Calculated properties

| formula | system | functional | nearest-neighbor distance from the molecule's O to surface Mo [Å] | height of the precursor's Mo relative to the undisturbed layer's topmost non-H atom [Å] | Bader net charge of the adsorbate [e] |
|---|---|---|---|---|---|
| bare Mo(110) | MoO2Cl2 adsorbed on a full inhibitor layer of (dimethylamino)trimethylsilane (bound by SiMe3(NMe2) → SiC5H14N* + ½ H2; 2.0 per nm²), 1.54 nm² cell | r²SCAN+rVV10 | 2.01 | -1.0 | -0.99 |